Simulation summary

Crystal, Space group, Method, Result
ordered K₀.₅Li₀.₅NbO₂, No. 166, r²SCAN, E_f -2.44 eV atom⁻¹
Sc3Ni7B2, R-3m, r²SCAN, bulk elastic modulus 171 GPa
InTi₄N₅, No. 166, r²SCAN, average volume per atom 10.1 A^3/atom
Yb₂AlTaO₆, No. 14, r²SCAN, bulk elastic modulus 202 GPa